InCu₃O₆ in #65 by r2SCAN+U → formation energy -0.86 eV per atom
Sb₂TeBr in #166 by r2SCAN+rVV10 → volume 33.8 Å³ per atom
WSeS in P-3m1 by vdW-DF3-opt2 → density 8.53 g/cm³, energy above competing phases 10 meV/atom
RbTmW2O8 in P-3m1 by HSE06 hybrid DFT (remark: 4f levels left out) → computed least direct gap 6.38 eV
RhHfLa in #129 by r2SCAN meta-GGA → formation energy -0.64 eV per atom
Os₃Tc in #194 by r2SCAN meta-GGA → volume 14.0 Å³ per atom
Hf2Co in Fd-3m by PBEsol+DMFT at 600 K with a fixed double counting, paramagnetic → paramagnet's gap by DMFT 0.0 eV, mass enhancement by DMFT 1.10, electronic heat capacity coefficient γ by DMFT, per formula unit 7.0 mJ/(mol K²), largest instantaneous local moment along one axis by DMFT 1.45 μB, paramagnet's largest lasting local moment along one axis by DMFT 0.09 μB [experimental value: band gap = 0 eV (E9_3, a metal, no gap)]
CuAsTe in #62 by r2SCAN meta-GGA → bulk modulus 60 GPa